Calculated properties

FeRhPt₂ in P4/mmm, tetragonal by DFT (r2SCAN) => site-resolved magnetic moment (Fe) 3.33 Bohr magnetons, site-resolved magnetic moment (Rh) 1.01 Bohr magnetons, site-resolved magnetic moment (Pt) 0.45 Bohr magnetons
AlCrGeO₆ in P4₂nm, tetragonal by r2SCAN+U => intraband plasma frequency 0.70 eV, square root of the mean-square Fermi velocity 1.51 ×10⁵ m/s, ρλ 155 ×10⁻¹⁶ Ω m², smallest principal plasma frequency 0.68 eV, largest principal value of ω_p 0.71 eV, electrical resistivity times electron mean free path (ρ·λ) for transport along the best axis 154 ×10⁻¹⁶ Ω m²
NaRhO(AsO₄) in C2/c, monoclinic by DFT (r2SCAN) => E_form -1.35 eV atom⁻¹
MgHfIrCu in F-43m, cubic by DFT (r2SCAN) => mean Bader basin volume V_Bader of Mg 5.2 Å³, mean Bader basin volume V_Bader of Hf 13.4 Å³, mean Bader basin volume V_Bader of Ir 28.3 Å³, mean Bader basin volume V_Bader of Cu 17.0 Å³